DFT results

With HSE06 on r2SCAN geometries, we obtain for an O atom (bonded to 2 In and 1 Zn; 1.74 Å from the defect) at interstitial H (charge +1; as a hydroxyl; nearest metals Zn at 2.5 Å, In at 2.6 Å, Zn at 2.6 Å, In at 2.8 Å and In at 3.0 Å) in a-InGaZnO4 at a low density of 4.75 g/cm³ (remark: such values missed their lab check; a learned potential made the glass) a ¹⁷O quadrupole coupling constant (C_Q) of -2.03 MHz.